* ScNbSn (P63/mmc): r2SCAN, from the Fermi surface mean plasma frequency 1.69 eV
* face-centered cubic thorium: r2SCAN+rVV10 net moment 0.0 μB per atom
* Cs₂HF (P4/mmm): the Bethe-Salpeter equation (on r2SCAN's bands) binding energy of the lowest singlet exciton by the Bethe-Salpeter equation 0.585 eV, height of the first bright exciton above the lowest singlet 0.000 meV, total oscillator strength of the first bright exciton 0.73 per nm³, best-polarised oscillator strength of the first bright exciton 2.2 per nm³, height of the lowest singlet exciton above the lowest triplet 581.3 meV
* InAlTe2 (I4/mcm): r2SCAN+rVV10 volume 30 Å³ per atom
* Pb₂Ge₁₀Te₁₁I₂ (R-3m), without spin polarization: r2SCAN+rVV10 volume 28 Å³ per atom
* NaBi (P4/mmm): r2SCAN, for the best-conducting or the mean polarisation energy of the lowest plasmon for the best-conducting or the mean polarisation 3.62 eV
* CsRbPt (P6₃/mmc): r2SCAN+rVV10 energy of formation 0.0 eV per atom
* PbMgSe₂ (P3m1): r2SCAN+rVV10 static permittivity 15